[GGA-PBEsol] K2TeCl4 [I4/mmm]: lowest optical phonon frequency at Γ (imaginary shown as negative) = 48.22 1/cm, average electronic part of the relative permittivity = 3.174, polarization-averaged long-wavelength refractive index = 1.782, n_e − n_o = -0.292
[r²SCAN] Zn3Cd2Rh [#123]: V/N = 16.2 Å3/atom
[r²SCAN] Hg4SSe2Te [Pmm2]: V/N = 30.0 Å3/atom
[PET-MAD-S 1.6 (machine-learned potential)] GaNbBr6 [#148]: lowest optical phonon frequency at Γ (imaginary shown as negative) = -38.61 1/cm